When the B1 zirconium mononitride (110) surface (thickness t = 4.9 Å) is calculated with SevenNet-0 (machine-learned potential), the surface energy is 2.3 J/m2.
We ran PBE+D4 on the Cd5S3Te2 (100) surface [I-4m2, tetragonal] (thickness t = 4.4 Å) and found that its IP is 5.2 eV.
When Ag on the Cu site (Ag_Cu) in CuO (copper(II) oxide) [P42/mmc, tetragonal] (6.25% Ag doping) is calculated with GGA-PBE, the cell length a is 2.979 Å, the length of lattice vector c is 5.170 Å, the mean dopant-site bond length (CN = 4) is 2.199 Å and the change in cell volume per atom is 1.975 %.
When CdHgSTe [R3m, rhombohedral] is calculated with GGA-PBE, the calculated electronic band gap is 0.0 eV.
We ran PET-OMat-S (machine-learned potential) on the B2AlP2As (11-20) surface [P3m1, trigonal] (thickness t = 3.5 Å) and found that its surface energy is 0.7 J/m2.
When the dhcp cobalt (0001) surface (thickness t = 4.0 Å) is calculated with GGA-PBE, the total magnetic moment per atom is 1.7 μB per atom.
When a neutral Ta vacancy (V_Ta) in Ta6CN2 [P-31m, trigonal] (supercell size: 27 atoms, reference: pure elements) is calculated with GGA-PBE, the formation energy is 3.3 eV.
When TiCoPtAl [Pmmm] is calculated with GGA-PBEsol, the N(E) within ~0.4 eV of E_F is 0.831 states/eV per atom, the DOS spin polarization near E_F is 19.02 % and the highest spin moment of any atom is 0.834 μ_B.